Calculated properties

r2SCAN gives the point defect V_F[0] (site 6 of 6) in CsSnGaF₆ (P1, triclinic) (cell size N_atoms = 27) a total magnetic moment per cell of 1 μ_B and a maximum local spin moment of 0.290 μ_B.
PET-OMat-S (machine-learned potential) gives the point defect Co_Pd[0] in antiperovskite Co₃PdN (relative to the pure elements, supercell of 35 atoms) a defect formation energy of 0.21 eV.
MACE-MPA-0 (machine-learned potential) predicts that FeAl₂Cd₄ (C2/m, monoclinic) has a V/N of 19.1 Å^3/atom.
HSE06 predicts that the point defect In_Si (next to 8 Nb and 2 Si) in TaNb₄Si₃ (C2/c, monoclinic) (substituted fraction x = 1/12) has a mean density of states in a window of roughly ±0.4 eV centred on E_F of 0.425 states/eV per atom.
PBEsol predicts that a slab cut parallel to the (110) plane of Pt₄Pd₅Zn₄ (about 14 Å thick, orientation given in the ordered crystal's axes, with gold in place of the outermost platinum) has an electron work function of 4.85 eV.
r2SCAN predicts that NbRh(101) (P4/mmm, tetragonal) (9.1 Å thick) has a mean density of states in a window of roughly ±0.2 eV centred on E_F of 0.885 states/eV per atom.
HSE03 predicts that CaMg₅Al₂ (C2/m, monoclinic) has a V/N of 23.4 Å^3/atom.
HSE06 predicts that LaRu(112̄0) (P6₃/mmc, hexagonal) (4.9 Å thick) has a calculated energy band gap of 0.00 eV.
PBEsol gives GdPd₂Si₃ (P6/mmm, hexagonal) a ΔH_f of -0.70 eV/atom.
rVV10 predicts that a freestanding sheet of ScHfTe₄ (P2/m, monoclinic) (2-layer stack) has an electron work function of 5.51 eV.
HSE06 gives Sr₂PtH₆(110) (Cmce, orthorhombic) (10.2 Å thick) a valence band maximum below the vacuum level of 4.46 eV.
r2SCAN gives a neutral Zn vacancy in Pt2Cu5Zn (Pbam) (32-atom cell, from the pure elements) a defect formation energy of 2.13 eV.